formula	system	method	remark	log10 of the equilibrium fractional coverage by the intact molecule, ignoring reactions (250 °C)
bare TiN(100)	bis(ethylcyclopentadienyl)ruthenium adsorbed on a full inhibitor layer of 1-octanethiol (bound by OctSH → C8H17S* + ½ H2; 5.6 per nm²), 1.78 nm² cell, gas at 10 Pa	transition-state theory on rev-vdW-DF2//r2SCAN+rVV10	not checked against measurements; its electronic state is in doubt; with estimated vibrations	-11.1
a-SiO2 with an OH site density of 4.1 sites/nm²	HfCl4 adsorbed on a full inhibitor layer of octylphosphonic acid (bound by OctPO3H2 + OH* → PC8H18O3* + H2O; 4.1 per nm²), 1.45 nm² cell, gas at 10 Pa	transition-state theory on ωB97M-V//r2SCAN+rVV10	not checked against measurements; one patch of a glass that a learned potential made; the slab has a lower form; with estimated vibrations	-8.2